Simulation summary

- amorphous InGaZnO4 of low density (5.24 g/cm³), O atom (neighbours Ga at 1.86 Å (which has 4 O), Ga at 1.86 Å (4 O), In at 2.17 Å (5 O)), defect-free, quenched sample 3, 1 eV broadening, energy scale calibrated to ZnO's measured peak: LAK with a full core hole on r2SCAN geometries (remark: not checked against measurements; a learned potential made the glass) absolute height of the 1st of 3 peaks in the oxygen K-edge absorption spectrum 0.93 Mb, σ_peak (O K-edge, 2nd of 3 peaks) 0.90 Mb, O K-edge absorption cross section at the 3rd of 3 peaks 0.55 Mb